| crystal | space group | system | functional | remark | result |
|---|---|---|---|---|---|
| the reaction Si3H8* + Cl* → SiH3SiH2SiH2* + HCl* on Si-terminated NbSi2(10-12) precovered with 9.1 Cl per nm² | - | 1.53 nm² cell | RPBE//rev-vdW-DF2 | the surface itself rearranges; an adsorbed state may be short-lived; it may split as it lands; the layer rearranges into a higher form than its reference, and a lower one may exist; the layer has a lower arrangement that the search missed; the barrier may be too high, as the path starts above the reactants' lowest state; the search may have missed a lower arrangement of the layer; may include a further rebuilding of the surface | activation barrier from the separately adsorbed reactants 3.34 eV |
| alpha-quartz SiO2 | P3221 | S on O's site next to Sn on Si's site, charge +1, spin 1/2, about C1 symmetry, nucleus: O with 2 Si at 1.62 Å, 3.3 Å from the atom with the most spin | r2SCAN on HSE06 geometries | in a test radical the isotropic part was over 25% off the all-electron value | isotropic ¹⁷O hyperfine coupling a -7.38 MHz; axial ¹⁷O hyperfine coupling b (A∥ = a + 2b) -2.57 MHz |
| oxygen vacancy in amorphous In–Ga–O (In:Ga = 2:1) | - | site average | HISS + transition-state theory with r2SCAN prefactors | a learned potential made the glass; not checked against measurements; leaves out hops that are too fast for the theory, which lowers the mean | log10 of the lowest-barrier hop's rate per second (charge +2, the vacancy moves, at 100 °C) 4.1; log10 of the lowest-barrier hop's rate per second (charge +2, the vacancy moves, at 250 °C) 6.6 |
| N on Si's site near the interface of Si4O5N2 on Si(001) | - | 2.1 Å into the Si from interface 1 | r2SCAN meta-GGA | one site in one model; shallow levels aren't counted; includes a wider rearrangement of the stack | stable charge with the Fermi level at the VBM of Si 1 e; stable charge with the Fermi level at the CBM of Si 0.00 e |
| In-Zn-O in the amorphous phase (In:Zn at. ratio 1:5) | - | O atom (neighbours Zn at 1.97 Å (which has 4 O), Zn at 2.01 Å (4 O), Zn at 2.01 Å (4 O), Zn at 2.10 Å (4 O); 2.02 Å from the defect) at an O vacancy (charge +2; the missing O was bonded to 4 Zn; nearest metals Zn at 1.9 Å, Zn at 2.0 Å, Zn at 2.1 Å, Zn at 2.9 Å and Zn at 3.3 Å) | LAK with a full core hole on r2SCAN geometries | such values missed their lab check; a learned potential made the glass | shift of the onset of the O K-edge absorption (relative to the same atom without the defect) 0.48 eV; shift of the centroid of the O K-edge absorption (relative to the same atom without the defect) -0.18 eV |
| In-Ga-O in the amorphous phase (In:Ga at. ratio 1:2) | - | O atom (bonded to 3 Ga at 1.85 to 2.02 Å), sample 5, generated by quenching, no defect introduced | HSE06 on r2SCAN geometries | such values missed their lab check; a learned potential made the glass | quadrupole coupling C_Q of ¹⁷O 5.33 MHz |
| monoclinic gallium aluminum nitride (GaAl7N8) | Cm, monoclinic | Li_Ga, ordered phase of the alloy | HSE06 hybrid DFT | - | distance from the Li atom to its nearest neighbour, N (charge +3) 1.82 Å; displacement of the Li atom from the lattice site (charge +3) 0.52 Å; distance from the Li atom to its nearest neighbour, N (charge +1) 1.88 Å; displacement of the Li atom from the lattice site (charge +1) 0.12 Å; distance from the Li atom to its nearest neighbour, N (charge 0) 1.88 Å; displacement of the Li atom from the lattice site (charge 0) 0.21 Å |
| bare cubic TaN(100), distorted | - | N atom (bonded to 2 C and Ta, and to Ta of the surface; N-C 1.47 Å, N-Ta 2.27 Å, N-surface Ta 2.33 Å) of intact adsorbed Ta(NMe2)5, coverage 0.65 per nm² | PBEsol ΔSCF on r2SCAN+rVV10 geometries | its lab check passed, but had no case like this; the thin slab distorts; the surface is metastable, as it has a lower form; partly dissociated, with a bond stretched by over 18%; the slab is probably too thin, so it may be 0.4 eV off | core-level N 1s binding energy (from the Fermi level, calibrated to one measured line) 399.33 eV; core-level N 1s binding-energy shift (relative to the substrate's own line) 0.69 eV |
| interstitial H in non-crystalline In-Ti oxide of metal ratio In:Ti = 5:1 | - | average of all samples | HISS + transition-state theory with r2SCAN prefactors | a learned potential made the glass; the activation energy is too high, to judge by measurements on In-Ga-Zn oxides | activation energy of the defect's diffusivity (charge +1, 100 to 400 °C) 1.39 eV |
| amorphous multicomponent oxide with In, Ga and Zn cations in a mole ratio of 2:1:3 | - | Zn atom (bonded to 4 O at 1.92 to 2.32 Å), sample 6, generated by quenching, no defect introduced | HSE06 on r2SCAN geometries | such values missed their lab check; a learned potential made the glass | quadrupole coupling C_Q of ⁶⁷Zn 33.8 MHz |
| Ti(CH3NCH2)(N(CH3)2)2Cp adsorbed on Si/Ti-terminated C54-TiSi2(131) (axes a < b < c) | - | - | rev-vdW-DF2 | a bond is so stretched that an adsorbate may be little more than its pieces | shortest bond from adsorbate Ti to surface Si 2.58 Å; shortest bond from adsorbate Ti to surface Ti 3.15 Å; shortest bond from adsorbate C to surface Si 1.93 Å; shortest bond from adsorbate N to surface Ti 2.05 Å; shortest bond from adsorbate C to surface Ti 2.37 Å; longest Ti-N bond length within the adsorbate 2.24 Å |
| reaction Zr(CH3O)(MeCp)2(CH3)* → Zr(cyclo[C(CH2)CHCHCHCH])(CH3O)(MeCp)(CH3)* + H* on Si-terminated ZrSi2(021) (axes c < a < b) | - | - | rev-vdW-DF2 | - | C-H distance in the transition state (breaking bond) 1.69 Å; magnitude of the transition state's imaginary frequency (rigid slab) 721 cm-1; net Bader charge on the adsorbate in the transition state -0.74 e; zero-point correction to the forward barrier -0.19 eV |
| the gas-phase protolysis Nb(NH2)2Cl3 + NH3 → Nb(NH2)3Cl2 + HCl | - | - | transition-state theory with Eckart tunneling on PBE0-D3(BJ)//ωB97X-D3(BJ) | the same calculation in ωB97M-V missed its lab check on rates | log10 of the rate constant in cm³ molecule⁻¹ s⁻¹ (100 °C, high-pressure limit) -18.3; log10 of the rate constant in cm³ molecule⁻¹ s⁻¹ (200 °C, high-pressure limit) -16.8; log10 of the rate constant in cm³ molecule⁻¹ s⁻¹ (300 °C, high-pressure limit) -16.1; log10 of the rate constant in cm³ molecule⁻¹ s⁻¹ (400 °C, high-pressure limit) -15.7 |
| 4H-SiC(11-20) with all other sites capped by H | - | reaction H(g) + F* → HF(g) (abstraction by a radical) at a surface Si atom, H on an adjacent C, 1.07 nm² surface cell | HSE06-D3(BJ)//r2SCAN+rVV10 | not checked against measurements | adsorption energy before reaction (negative if bound) -0.03 eV; reaction energy (from the separated reactants to the separated products) 0.70 eV; reaction energy (from the separated reactants to the adsorbed products, before desorption) 0.39 eV; desorption energy of the gaseous product 0.32 eV |
| bare Co(0001) | - | surface Co atom (bonded to H and 9 Co, and to C of the adsorbate; 0.1 Å above the adsorbate-free surface's top heavy atom) beside intact adsorbed AlMe2Cl, coverage 1.19 per nm² | RPBE ΔSCF on r2SCAN+rVV10 geometries | its lab check passed, but had no case like this; partly dissociated, with a bond stretched by over 18%; at best metastable, as a reacted form is lower; about the mean of a spin-split line | core-level Co 2p3/2 binding-energy shift (relative to the substrate's own line) -0.13 eV |
| aqueous conversion of [Au(C10H13N2O8)(OH)]⁻ (distorted square pyramidal, singlet, ligand bound by 2 amine N and 2 carboxyl O, protonated at carboxyl O) to [Au(C10H13N2O8)(OH)]⁻ (square planar, singlet, ligand bound by 2 amine N and 1 carboxyl O, protonated at carboxyl O) | - | ligand, in any protonation state: ethylenediaminetetraacetate | LC-ωPBE-D3(BJ)/SMD//B3LYP-D4 with no outer waters | not checked against measurements | standard Gibbs energy change at 25 °C 6.8 kJ/mol |
| reaction Ru(EtCp)(dmpd)* + O* → Ru(EtCp)* + CH3C(CH2)CHC(CH3)CH2O* on Ru(10-11) | - | dmpd: 2,4-dimethylpentadienyl | optB88-vdW//rev-vdW-DF2 | the same calculation in rev-vdW-DF2 missed its lab check; only an estimate, as no saddle converged | activation barrier from the separately adsorbed reactants 0.48 eV |
| zinc blende aluminum antimonide | - | N_Sb, charge state q = 0 | r2SCAN + T-matrix | not checked against measurements | lowest resonant phonon-scattering frequency (sharp or broad, from the scattering phase shifts) 3.2 THz |
| one Zr atom on free-standing monolayer 1H-MoSe2 with two neighbouring empty Se columns | - | - | rev-vdW-DF2 on r2SCAN+rVV10 geometries | the same calculation in r2SCAN+rVV10 missed its lab check | energy relative to the free atom (at the transition state for passing through) -6.23 eV; energy relative to an adatom on the pristine sheet (at the transition state for passing through) -3.65 eV |
| polar orthorhombic (Pca21) HfO2 with Al on 6.25% of the cation sites and Ta on 6.25% of the cation sites | - | ε = 0% (biaxial), (001) film, Hf28Al2Ta2O64 SQS supercell, uniform P reversal, oxygen moving across the cation planes via a Pbcm structure | r2SCAN+rVV10 | - | mean travel of the anions relative to the cations 0.744 Å; effective charge of an anion over its travel -2.03 e |
| gaseous SnS2 | - | name: tin disulfide | binary-encounter-Bethe (BEB) theory on G0W0 levels//ωB97X-D3(BJ) | not checked against measurements | total electron-impact ionization cross section at 10 eV 0.116 Å²; total electron-impact ionization cross section at 12 eV 1.30 Å²; total electron-impact ionization cross section at 15 eV 3.64 Å²; total electron-impact ionization cross section at 20 eV 6.78 Å²; total electron-impact ionization cross section at 30 eV 10.3 Å²; total electron-impact ionization cross section at 50 eV 12.2 Å² |
| reaction Ir(CH2CHCHCH2)(Cp)* + O* → Ir(cyclo[CCHCHCHCH])(CH2CHCHCH2)* + OH* on Ir(211) precovered with 7.7 O per nm² | - | 1.82 nm² surface supercell | r2SCAN+rVV10//rev-vdW-DF2 | the same calculation in rev-vdW-DF2 missed its lab check on clean surfaces' barriers | activation barrier from the separately adsorbed reactants 0.80 eV |
| Ta at the coincidence interface of Rh(111) with N-terminated TiN(111) | - | one solute atom per 1.00 nm², matched at 16:13 surface cells, rotated by 13.9°, TiN strained by -0.4% and -0.4% | DFT (PBEsol) | the same calculation in r2SCAN missed its lab check; an idealized interface, with no sites tried inside the TiN | Rice-Wang change in the work of separation per solute atom (negative if embrittling) (solute on the Rh fracture surface) 0.90 eV |
| intermediate in the aqueous cleavage of the Si-H bond of SiH(OH)2-H by water | - | 3 further explicit waters, in pure water, associative path; at this point: adduct | B3LYP-D4/C-PCM | - | Si-H distance (bond to the leaving group) 1.525 Å |